Calculated properties

With r2SCAN, we obtain for ZrHfN₂ (space group R3̄m) a states at the Fermi level per eV per atom of its element (Hf 5d) of 0.36, a states at the Fermi level per eV per atom of its element (Zr 4d) of 0.61 and a states at the Fermi level per eV per atom of its element (N 2p) of 0.11.

With r2SCAN, we obtain for CaYZn2Al2 (space group P-3m1) a bulk modulus of 56 GPa.

With r2SCAN, we obtain for AuNbZr₆ (space group I4/mmm) a nearest neighbours (Zr–Au) of 2.94 Å, a nearest neighbours (Zr–Nb) of 2.94 Å and a nearest neighbours (Zr–Zr) of 3.06 Å.

Calculations on PtCuO₂ (space group Pmmm) with r2SCAN yield a sizes of spin moments (with spin-orbit coupling, Cu) of 0.42 μB.

Calculations on Sn₃Pd₂Sr₃ (space group Cmcm) with r2SCAN yield an interband ε2 (0.5 eV) of 41, an interband ε2 (0.75 eV) of 31, an interband ε2 (1 eV) of 21, an interband ε2 (1.25 eV) of 16, an interband ε2 (1.5 eV) of 15 and an interband ε2 (2 eV) of 14.

Calculations on Ga₂Zn₈Ag (space group C2/m) with r2SCAN yield a mean Bader charge (Ag) of -0.43 e, a mean Bader charge (Zn) of 0.10 e and a mean Bader charge (Ga) of -0.19 e.

With r2SCAN, we obtain for Ga₅Au₃Ca₂ (space group Ibam) a resistivity times mean free path along worst axis of 20.0 ×10⁻¹⁶ Ω m².

Calculations on C₁₆H₁₀HgN₄S₄ (space group C2) with r2SCAN+rVV10 yield a mean Bader basin volume (Hg) of 26.0 Å³, a mean Bader basin volume (C) of 10.1 Å³, a mean Bader basin volume (N) of 15.8 Å³, a mean Bader basin volume (H) of 6.8 Å³ and a mean Bader basin volume (S) of 25.8 Å³.

With r2SCAN, we obtain for Zr5Al2Sb (space group I4/mcm) a reflectance (450 nm) of 44 %, a reflectance (550 nm) of 46 %, a reflectance (633 nm) of 47 % and a reflectance (650 nm) of 47 %.

Calculations on Pa₂MnSeS₄ (space group C2/m) with HSE06 yield a theoretical least direct gap of 0.71 eV.

Calculations on AlLaBaS₄ (space group P2₁/m) with r2SCAN+rVV10 (remark: elastically unstable) yield an elastic constant (C44) of 21.1 GPa, an elastic constant (C55) of 32.2 GPa, an elastic constant (C66) of -3.0 GPa, an elastic constant (C15) of -21.3 GPa, an elastic constant (C25) of 0.5 GPa and an elastic constant (C35) of 1.7 GPa.

With r2SCAN, we obtain for Cs2RuCl2F4 (space group Fmmm) a volume of 23.3 Å³/atom.

With r2SCAN, we obtain for RbLiWO4 (space group Cc) a cohesive energy with spin-orbit coupling of 5.44 eV/atom.

With r2SCAN, we obtain for TiHfAs₂ (space group P3̄m1) a colour CIELAB (L*) of 74, a colour CIELAB (a*) of 0.00, a colour CIELAB (b*) of 6 and a colour CIELAB (C*) of 6.

Calculations on NiTaRb₂Se₄ (space group Fddd) with r2SCAN+rVV10 yield a net magnetic moment of 0.00 μB/atom.

Calculations on Os2Si3 (space group Pbcn) with r2SCAN shifted to the HSE06 gap yield a refractive index at long wavelengths of 3.98, an electronic permittivity of 15.9, a refractive index at 589 nm of 4.74, a birefringence at long wavelengths of 0.153, a birefringence at 589 nm of 0.399 and an onset of direct absorption at 1 per μm of 1.60 eV.